The (310) surface of Sc3GeB in Pm-3m was studied in r²SCAN, where its workfunction equals 3.25 eV. Within r2SCAN+rVV10, the (0 1 0) face of platinum tin telluride (PtSnTe) in Pca21 is found to have a workfunction of 5.03 eV. The (1 0 2) face of barium lanthanum palladium oxide (BaLaPd2O4) in P4/mmm was studied in r²SCAN, where its workfunction equals 3.94 eV. Within r2SCAN+rVV10, the (1 3 0) face of lithium calcium boride (Li2CaB3) in Cmcm is found to have a workfunction of 3.13 eV. The (331) surface of TiTaRe2 in Fm-3m was studied in r²SCAN, where its workfunction equals 4.38 eV. Within r2SCAN+rVV10, the (210) surface of InGa in P4/mmm is found to have a workfunction of 4.13 eV. Within r²SCAN, the (1 0 0) face of lutetium yttrium carbide (Lu2Y2C3) in I213 is found to have a workfunction of 2.85 eV. The (0 1 1) face of Co-Ni compound CoNi in Pmma was studied in r²SCAN, where its workfunction equals 4.77 eV. The (11-20) surface of Li3Pd2Be13 in P-6m2 was studied in GGA-PBEsol, where its workfunction equals 3.82 eV. The (2-1-13) face of Zr-Ti-Re compound Zr6Ti2Re in R-3 was studied in r²SCAN, where its workfunction equals 3.91 eV. The (1 0 3) face of tungsten nitride (W7N) in I4/m was studied in r²SCAN, where its workfunction equals 4.19 eV. Within r²SCAN, the (10-11) surface of delta-AuSn in P63/mmc is found to have a workfunction of 4.52 eV. Within GGA-PBEsol, the (1 1 2) face of Li-Sc-Zn-Al compound LiSc2Zn4Al in P4/mmm is found to have a workfunction of 4.07 eV. The (10-10) surface of Sc2AsTe in P63/mmc was studied in GGA-PBEsol, where its workfunction equals 3.87 eV. Within r²SCAN, the (114) surface of NbW3 in Immm is found to have a workfunction of 4.30 eV. Within r²SCAN, the (1 0 0) face of terbium scandium selenide (TbScSe2) in Fd-3m is found to have a workfunction of 2.54 eV. Within r²SCAN, the (221) surface of Ta2N in P42/mnm is found to have a workfunction of 3.67 eV. Within r²SCAN, the (0001) face of dysprosium scandium tantalum nitride (DySc2Ta3N6) in P63/mcm is found to have a workfunction of 3.29 eV. Within r2SCAN+rVV10, the (20-21) surface of Sc2BeSi3 in P6/mmm is found to have a workfunction of 4.43 eV. Within r²SCAN, the (1 0 4) face of Mg-Cu-Ga compound Mg2CuGa4 in P4/mmm is found to have a workfunction of 4.07 eV. Within r²SCAN, the (2 1 0) face of titanium technetium silicide (TiTc2Si) in Fm-3m is found to have a workfunction of 4.10 eV. Within r2SCAN+rVV10, the (01-13) face of ordered SnSb0.5As1.5 in P-3m1 is found to have a workfunction of 4.45 eV. The (10-10) face of potassium tantalum selenide (KTaSe3) in P63/mmc was studied in r2SCAN+rVV10, where its workfunction equals 4.69 eV. The (10-17) face of magnesium tantalum nitride (MgTaN2) in R-3m was studied in r²SCAN, where its workfunction equals 3.20 eV.